{"formula": "SnRh4Sb12", "sg": "Im-3", "xc": "G0W0 from r2SCAN", "G0W0 quasiparticle lifetime of electrons 2 eV above the Fermi level [fs]": 10.7, "G0W0 electron inelastic mean free path at 2 eV [nm]": 6.7, "G0W0 electron inelastic mean free path at 5 eV [nm]": 1.2, "inelastic lifetime τ of 2 eV holes in the G0W0 approximation [fs]": 16.1, "G0W0 hole inelastic mean free path at 2 eV [nm]": 3.7}
{"formula": "C15 Zn2Mg", "sg": "Fd-3m", "case": "(210) surface plane", "xc": "DFT-r2SCAN", "specific surface energy [J/m^2]": 1.06}